[AM05] Ge₃Si₃N₈ (space group #146), Al substituting for Si (Al_Si), 1 out of 6: total magnetization of the cell = 1 Bohr magnetons, maximum spin magnetic moment on a single atom = 0.096 Bohr magnetons
[GGA-PBEsol] wurtzite AgBr(112̄0) surface, thickness t = 8.7 Å: computed Eg = 1.63 eV; vs observed: bulk AgBr (Fm-3m): band gap = 2.69 eV (single crystal, indirect)